Simulation summary

compound  space group  functional  result
Ca3Mn2Si3O12  I41/a  r²SCAN+U  net spin moment 0.00 Bohr magnetons per atom
Ag$_{2}$NiMnO$_{4}$  P2/m  HSE06  maximum absolute site-projected moment within Mn spheres 2.70 μ_B; maximum absolute site-projected moment within Ni spheres 1.68 μ_B
RhSi$_{4}$As$_{4}$  P1  r²SCAN  real part of the dielectric function at 633 nm 13; imaginary permittivity ε″ at 633 nm 3.9
AgCd2TeO6  P1  HSE06  theoretical band gap E$_{g}$ 1.90 eV
La$_{6}$PtBr$_{10}$  P$\bar{1}$  r²SCAN+rVV10  Br 4p orbital occupancy per atom 5.3; band center ε_4p − E$_{VBM}$ of occupied Br states -5.19 eV
CoRuSi  P4/nmm  r²SCAN  net spin moment 0.00 Bohr magnetons per atom
Nb$_{3}$S$_{4}$  P$\bar{3}$m1  r²SCAN+rVV10  400–700 nm absorption cross section per volume of a sphere in water in the small-particle limit 12 μm²/μm³; 700–1350 nm absorption cross section per volume of a sphere in water in the small-particle limit 7.9 μm²/μm³
Sr2Pb3SnSe6  C2/m  r²SCAN+rVV10  Se 4p orbital occupancy per atom 4.9; band center ε_4p − E$_{VBM}$ of occupied Se states -2.42 eV